Calculated properties

We ran DFT-PBEsol on monoclinic Cd1 Ge2 O4 Zn1 (Pm, monoclinic) and found that its mean electronic dielectric constant ε∞ is 6.687 and its directionally averaged long-wavelength refractive index is 2.586.